{"formula": "FePt₂B (iron platinum boride)", "sg": "#62", "xc": "DFT-r2SCAN", "mean density of states in a window of roughly ±0.4 eV centred on EF [states/eV per atom]": 0.499, "DOS spin polarization near EF [%]": -39.51, "largest atomic spin magnetic moment [Bohr magnetons]": 2.983}
{"formula": "CuAuSn", "sg": "I4/mmm", "xc": "OFR2", "remark": "doubtful: it includes the strain energy of another functional's geometry", "E_f [eV atom⁻¹]": -0.08}